DFT results

tetragonal (P42/nmc) ZrO2 with Se on 6.25% of the anion sites, stress-free, Zr32O60Se4 cell
functional: r2SCAN+rVV10
remark: the tetragonal cell is distorted, and is tetragonal only on average
CN_eff(Zr): 6.1
mean bond length at Zr sites: 2.147 Å
CN_eff(O): 3.2
mean bond length at O sites: 2.146 Å
CN_eff(Se): 3.9
mean bond length at Se sites: 2.677 Å

monoclinic P21/c ZrO2, stress-free
functional: r2SCAN+rVV10
CN_eff(Zr): 6.7
mean bond length at Zr sites: 2.142 Å
CN_eff(O): 3.4
mean bond length at O sites: 2.143 Å